Calculated properties

PBEsol on HSE06 geometries gives an Al vacancy in theta-Al₂O₃ (charge +2, spin 3/2, on the Al site with 4 O at a mean 1.77 Å, about C1 symmetry, nucleus: O with 3 Al at 1.79 to 1.93 Å, 4.73 Å from the atom with the most spin) (remark: a lower, rearranged state exists; the state is in doubt; the ground state is unsure) an isotropic part of the ¹⁷O hyperfine tensor of -7.85 MHz, a uniaxial hyperfine constant b of the oxygen-17 nucleus (A∥ = a + 2b) of -20.1 MHz, a ¹⁷O NQCC of -4.43 MHz and a spin-up minus spin-down electron count in the atom's Voronoi cell of 0.378 electrons.

PBEsol on HSE06 geometries gives the model's 10 O atoms bonded to four Al in the amorphous Al2O3 in a stack of amorphous Al₂O₃/amorphous In₃GaZn₂O₈ heterostructure (remark: atoms' shifts narrowly missed their lab check; one small model of the interface; includes this model's interface dipole) a mean initial-state O 1s binding energy shift relative to the average in the amorphous In₃GaZn₂O₈ interior of -0.16 eV, a lowest initial-state O 1s BE shift with respect to the average line position inside the a-In₃GaZn₂O₈ of -0.52 eV and a highest initial-state contribution to the oxygen 1s binding-energy shift relative to the mean line inside the a-In₃GaZn₂O₈ of 0.56 eV.

RPBE on rescaled rev-vdW-DF2 geometries gives penetration of atomic chlorine into the aluminum-terminated (100) surface of RuAl (1.4 Cl/nm², most stable site at depth ≤ 2.15 Å → most stable site at 2.15–4.3 Å depth) (remark: not checked against measurements; a host atom moved far off its site; the saddle leads to a state with a displaced host atom) an Ea (overall, without ZPE) of 1.26 eV.

rev-vdW-DF2 gives SiClN(CH₃)₂ adsorbed on Ni-terminated δ-Ni₂Si(100) (axes b < a < c) (remark: this method missed its lab check) a ΔE_form against gas-phase CH₄, NH₃, SiH₄, HCl and H₂ of -1.17 eV.